a-Si$_{3}$N$_{4}$ with 4.3 NH$_{2}$/nm² and 4.3 NH/nm², etch step (*N)SiF3 + HF(g) → *NH + SiF4(g) (HF breaking the last Si-N back bond, with a neighbouring group of the surface as the proton's relay; once the site has reacted with 2 HF), scission of the 1.67 Å bond at the Si with starting bonds Si-F 1.58, 1.58, 1.58 Å and Si-N 1.67 Å, in-plane cell area 1.16 nm² | r2SCAN+rVV10 (remark: its edge-sharing tetrahedra may be unusually reactive; one patch of a glass that a learned potential made; one site of one small amorphous model; the surface is metastable, as it has a lower form) | N-H bond length of the shorter new bond in the product structure: 1.01 Å | newly formed N-H bond distance in the relaxed product, longer of two: 1.01 Å